Simulation summary

Hf4BP3 in #221 by HSE06 → density of states within about 0.2 eV of the Fermi level 0.224 states/eV per atom